crystal	symmetry	system	theory	mean atomic volume [A^3/atom]
zinc-blende SiGe	F-43m	-1% biaxial strain in the (001) plane	r2SCAN meta-GGA	21